Simulation summary

LDA predicts that WZnO4 (space group P2/c) (-1.5% uniaxial deformation along [100]) has a strain energy Es of 1.132 meV atom⁻¹ and a uniaxial stress (tension positive) of -2.316 GPa.
PET-OMat-S (machine-learned potential) predicts that CoFe3B2 (space group Fmm2) (-0.8% biaxial strain parallel to (010)) has a strain energy Es of 1.596 meV atom⁻¹ and a direction-averaged in-plane stress σip (positive for tension) of -3.575 GPa.
PBEsol gives Rb2O6IBr (space group R3m) (+0.5% biaxial strain parallel to (10-10)) a strain energy Es of 0.135 meV atom⁻¹ and a direction-averaged in-plane stress σip (positive for tension) of 0.205 GPa.
PET-OMAD-S (machine-learned potential) predicts that VTaK2O6 (space group Amm2) (-1.5% biaxial strain parallel to (001)) has a strain energy Es of 5.428 meV atom⁻¹ and a direction-averaged in-plane stress σip (positive for tension) of -4.822 GPa.
MACE-MPA-0 (machine-learned potential) gives RuZrSr2O6 (space group I4/m) (+1.5% uniaxial deformation along [100]) a strain energy Es of 1.445 meV atom⁻¹ and a uniaxial stress (tension positive) of 2.307 GPa.
CHGNet 0.3.0 (machine-learned potential) predicts that NbNaS2 (space group P63/mmc) (+1.5% biaxial strain parallel to (11-20)) has a strain energy Es of 1.895 meV atom⁻¹ and a direction-averaged in-plane stress σip (positive for tension) of 1.068 GPa.
REBO (force field) gives a nanosheet of MoS2 (uniaxially strained in-plane by -0.8%, normal to a shortest lattice vector) a strain energy Es of 0.818 meV atom⁻¹ and a σ2D (uniaxial, tensile positive) of -1.131 N/m.
PBEsol predicts that CoFe15 (space group Pm-3m) (+2% axial strain along [001] at fixed cross-section) (remark: doubtful) has a strain energy Es of 3.848 meV atom⁻¹.
PET-OMat-S (machine-learned potential) predicts that GeSiCSn (space group R3m) (ε_biax = -3% in the (0001) plane, all other strains zero) has a strain energy Es of 24.78 meV atom⁻¹ and a direction-averaged in-plane stress σip (positive for tension) of -7.396 GPa.
MACE-MPA-0 (machine-learned potential) predicts that Ni6FeMn (space group P4/mmm) (-1% biaxial strain parallel to (001)) has a strain energy Es of 2.041 meV atom⁻¹ and a direction-averaged in-plane stress σip (positive for tension) of -2.956 GPa.
PET-MAD-S 1.6 (machine-learned potential) gives a nanosheet of Si3H (isotropic in-plane strain of +1%) a strain energy Es of 1.947 meV atom⁻¹ and an average in-plane stress σ2D (+ tensile, − compressive) of 1.915 N/m.
MACE-MPA-0 (machine-learned potential) gives wurtzite AlN (space group P63mc) (ε_biax = +2% in the (0001) plane, all other strains zero) a strain energy Es of 12.58 meV atom⁻¹ and a direction-averaged in-plane stress σip (positive for tension) of 9.085 GPa.
PET-OMat-S (machine-learned potential) predicts that Sc3Al2N5 (space group R-3m) (-0.75% uniaxial strain along [11-20]) has a strain energy Es of 0.609 meV atom⁻¹ and a uniaxial stress (tension positive) of -2.590 GPa.
PET-MAD-S 1.6 (machine-learned potential) gives V2Nb3CN4 (space group Amm2) (+4.5% biaxial strain parallel to (010)) a strain energy Es of 81.88 meV atom⁻¹ and a direction-averaged in-plane stress σip (positive for tension) of 27.90 GPa.
PBEsol gives AlGaNP (space group Cm) (-1% biaxial strain parallel to (010)) a strain energy Es of 2.152 meV atom⁻¹ and a direction-averaged in-plane stress σip (positive for tension) of -2.243 GPa.
PET-MAD-S 1.6+D3(BJ) (machine-learned potential) predicts that Ga5InP5As (space group P3m1) (-1% uniaxial deformation along [0001]) has a strain energy Es of 0.963 meV atom⁻¹ and a uniaxial stress (tension positive) of -1.456 GPa.